DFT results

w-AlN with 6.25% Zr and 2.08% compensating vacancies on the cation sublattice ((0001) film at -3% biaxial strain, one quasi-random Al44Zr3N48 cell, uniform polarization reversal through the layered hexagonal structure) was studied in r²SCAN+rVV10 (remark: not checked against measurements), where its polarisation switching barrier equals 552.5 meV per formula unit, its energy difference between the reversed and initial states at fixed dopant positions equals 0.1 meV per formula unit and its spontaneous polarisation along c, taken as half the switched charge equals 142.6 μC/cm².
Within r²SCAN+rVV10, polar orthorhombic (Pca21) HfO2 with Gd on 6.25% of the cation sites and compensating vacancies on 1.56% of the O sites ((111) film at 0% biaxial strain, one quasi-random Hf30Gd2O63 cell, lowest unconstrained path found for polarization reversal in 32 formula units) (remark: not checked against measurements) is found to have a polarisation switching barrier of 48.3 meV per formula unit.